Simulation summary

At the ωB97M-V/SMD//B3LYP-D4 level, the aqueous oxidation of the Ge-Ge bond of GeF3-GeH3 (a cluster model of germanium) by HO2⁻ (3 further explicit waters, etchant at 1 mol/L, multistep oxidation) (remark: this method missed its lab check; probably too high, as this functional overestimates saddles with a long O-O bond; ωB97M-V's barriers for Ge and SiGe are far above those from measured etch rates) shows a Gibbs energy barrier at 25 °C (largest rise from the reactants or any minimum reached first) of 91.4 kJ/mol and a log10 of the Eyring rate per bond in s⁻¹ (25 °C, 1 mol/L of etchant) of -3.2.
According to DLPNO-CCSD(T)/CBS//B3LYP-D4 plus ωB97M-V/SMD solvation, the breaking of the Si–H bond in Si(OH)F2-H by aqueous OH⁻ (microsolvated by 3 extra waters, 1 mol/L etchant, associative route) (remark: this method missed its lab check) has a Gibbs energy barrier at 25 °C (largest rise from the reactants or any minimum reached first) of 80.7 kJ/mol and a log10 of the Eyring rate per bond in s⁻¹ (25 °C, 1 mol/L of etchant) of -1.4.
At the ωB97M-V/C-PCM//B3LYP-D4 level, the aqueous cleavage of the Si-N bond of Si(OH)-NH at a corner of the cage Si4(NH)6, whose other corners bear H (a cluster model of silicon nitride) by H3PO4 (3 further explicit waters, etchant at 1 mol/L, an alternative to the lowest path found, direct path with no adduct) (remark: this method missed its lab check; ωB97M-V's Si-N barriers are far below those from measured etch rates) shows a Gibbs energy barrier at 25 °C (largest rise from the reactants or any minimum reached first) of 25.5 kJ/mol.
At the r²SCAN-D4/SMD//B3LYP-D4 level, the oxidation of the Ge–Ge bond in the Ge model cluster GeH2(GeH3)-GeH3 by aqueous Cl2 (concerted oxidation with 3 additional explicit waters, etchant concentration 1 mol L⁻¹) (remark: this method missed its lab check; ωB97M-V's barriers for Ge and SiGe are far above those from measured etch rates) shows a Gibbs energy barrier at 25 °C (largest rise from the reactants or any minimum reached first) of 61.8 kJ/mol and a log10 of the Eyring rate per bond in s⁻¹ (25 °C, 1 mol/L of etchant) of 2.0.
At the r²SCAN-D4/SMD//B3LYP-D4 level, the reaction of SiF3-NHSiH3 (Si3N4 cluster model) with two HF in water to break the Si–N bond (3 more waters included explicitly, 1 mol dm⁻³ etchant with its components already associated, proceeds associatively) (remark: this method missed its lab check; rough, as its top isn't a saddle; ωB97M-V's Si-N barriers are far below those from measured etch rates) shows a Gibbs energy barrier at 25 °C (largest rise from the reactants or any minimum reached first) of 41.6 kJ/mol and a log10 of the Eyring rate per bond in s⁻¹ (25 °C, 1 mol/L of preassociated etchant) of 5.5.
According to PBE0-D3(BJ)/SMD//B3LYP-D4, the aqueous cleavage of the Sb-O bond of Sb(OH)2-OSb(OH)2 (a cluster model of the native oxide of a III-V compound of Sb) by HF with H3O⁺ (3 further explicit waters, etchant at 1 mol/L, its parts already together, associative path) (remark: this method missed its lab check; rough, as its top isn't a saddle) has a Gibbs energy barrier at 25 °C (largest rise from the reactants or any minimum reached first) of 18.5 kJ/mol and a log10 of the Eyring rate per bond in s⁻¹ (25 °C, 1 mol/L of preassociated etchant) of 9.6.
At the ωB97M-V/C-PCM//B3LYP-D4 level, Si–Si bond cleavage in the SiGe cluster model Si(GeH3)(SiH3)(OH)-SiH3 by HF2⁻ in aqueous solution (microsolvated by 3 extra waters, 1 mol/L etchant, associative route) (remark: this method missed its lab check; rough, as its top isn't a saddle) shows a Gibbs energy barrier at 25 °C (largest rise from the reactants or any minimum reached first) of 70.0 kJ/mol and a log10 of the Eyring rate per bond in s⁻¹ (25 °C, 1 mol/L of etchant) of 0.5.
According to ωB97M-V/SMD//B3LYP-D4, the aqueous cleavage of the Si-N bond of Si(OH)3-NHCH3 (a cluster model of SiCN) by HF with H3O⁺ (3 further explicit waters, etchant at 1 mol/L, its parts already together, associative path) (remark: this method missed its lab check; ωB97M-V's Si-N barriers are far below those from measured etch rates) has a Gibbs energy barrier at 25 °C (largest rise from the reactants or any minimum reached first) of 36.2 kJ/mol and a log10 of the Eyring rate per bond in s⁻¹ (25 °C, 1 mol/L of preassociated etchant) of 6.4.
At the r²SCAN-D4/SMD//B3LYP-D4 level, the reaction of the SiO2 model cluster Si(OH)2F-OSiH3 with OH⁻ and N(CH3)4⁺ in water that breaks the Si–O bond (3 more waters included explicitly, 1 mol dm⁻³ etchant with its components already associated, proceeds associatively) (remark: this method missed its lab check) shows a Gibbs energy barrier at 25 °C (largest rise from the reactants or any minimum reached first) of 51.2 kJ/mol and a log10 of the Eyring rate per bond in s⁻¹ (25 °C, 1 mol/L of preassociated etchant) of 3.8.
At the ωB97M-V/SMD//B3LYP-D4 level, the aqueous cleavage of the Ga-N bond of [Ga(OH)3-NH2]⁻ (a cluster model of GaN in an alkali) by HF with H3O⁺ (3 additional explicit water molecules, 1 M preassociated etchant, incoming ligand binds to the metal first) (remark: this method missed its lab check; the metal has fewer neighbors than in many solids, so may react far more easily than its film; the metal may hold too few waters; ωB97M-V's barriers on metals are below measured ones) shows a Gibbs energy barrier at 25 °C (largest rise from the reactants or any minimum reached first) of 35.0 kJ/mol and a log10 of the Eyring rate per bond in s⁻¹ (25 °C, 1 mol/L of preassociated etchant) of 6.7.
At the ωB97M-V/C-PCM//B3LYP-D4 level, Si-N bond breaking by acid hydrolysis (H3O⁺ in water, Si3N4 cluster model Si(OH)3-NH2) (no further explicit waters, etchant at 1 mol/L, associative path) (remark: this method missed its lab check; with so few waters the separated reactants lie too high, so the etchant seems too reactive; ωB97M-V's Si-N barriers are far below those from measured etch rates) shows a Gibbs energy barrier at 25 °C (largest rise from the reactants or any minimum reached first) of 74.1 kJ/mol and a log10 of the Eyring rate per bond in s⁻¹ (25 °C, 1 mol/L of etchant) of -0.2.
At the r²SCAN-D4/SMD//B3LYP-D4 level, the aqueous cleavage of the Sn-O bond of Sn(CH3)(OH)2-OSn(OH)2CH3 (a cluster model of a tin-oxo resist) by two HF (3 additional explicit water molecules, 1 M preassociated etchant, incoming ligand binds to the metal first) (remark: this method missed its lab check; the metal has fewer neighbors than in many solids, so may react far more easily than its film; the metal may hold too few waters; ωB97M-V's barriers on metals are below measured ones; forms with a further bridge, which can be much lower, were left out) shows a Gibbs energy barrier at 25 °C (largest rise from the reactants or any minimum reached first) of 39.3 kJ/mol and a log10 of the Eyring rate per bond in s⁻¹ (25 °C, 1 mol/L of preassociated etchant) of 5.9.
At the ωB97M-V/C-PCM//B3LYP-D4 level, the reaction of the SiO2 model cluster Si(OH)3-OSi(OH)3 with HF2⁻ and NH4⁺ in water that breaks the Si–O bond (explicit solvation by 3 extra waters, 1 molar etchant in preassociated form, associative channel, distinct from the lowest channel identified) (remark: this method missed its lab check) shows a Gibbs energy barrier at 25 °C (largest rise from the reactants or any minimum reached first) of 38.8 kJ/mol.
At the ωB97M-V/C-PCM//B3LYP-D4 level, the reaction of H3PO4 with Sc(OH)F(H2O)–OSc(OH)2(H2O) (model compound for Sc2O3) that cleaves the Sc–O linkage in aqueous solution (1 M etchant, 3 more waters treated explicitly, bond from the metal to the incoming group forms first) (remark: this method missed its lab check; rough, as its top isn't a saddle; the metal has fewer neighbors than in many solids, so may react far more easily than its film; the metal may hold too few waters; ωB97M-V's barriers on metals are below measured ones; forms with a further bridge, which can be much lower, were left out) shows a Gibbs energy barrier at 25 °C (largest rise from the reactants or any minimum reached first) of 48.0 kJ/mol and a log10 of the Eyring rate per bond in s⁻¹ (25 °C, 1 mol/L of etchant) of 4.4.
At the DLPNO-CCSD(T)/CBS//B3LYP-D4 plus ωB97M-V/SMD solvation level, neutral Si–O bond hydrolysis in Si(OH)3–OSiH3 (SiO2 cluster model) in water (no further explicit waters, etchant at 1 mol/L, associative path) (remark: this method missed its lab check) shows a Gibbs energy barrier at 25 °C (largest rise from the reactants or any minimum reached first) of 152.6 kJ/mol and a log10 of the Eyring rate per bond in s⁻¹ (25 °C, in pure water) of -13.9.
According to ωB97M-V/C-PCM//B3LYP-D4, rupture of the Ta–O bond of TaO(OH)2-OTaO(OH)2 (a molecular model of Ta2O5) on attack by acetic acid in water (1 M etchant, 3 more waters treated explicitly, bond from the metal to the incoming group forms first) (remark: this method missed its lab check; the metal has fewer neighbors than in many solids, so may react far more easily than its film; the metal may hold too few waters; ωB97M-V's barriers on metals are below measured ones; forms with a further bridge, which can be much lower, were left out) has a Gibbs energy barrier at 25 °C (largest rise from the reactants or any minimum reached first) of 90.0 kJ/mol and a log10 of the Eyring rate per bond in s⁻¹ (25 °C, 1 mol/L of etchant) of -3.0.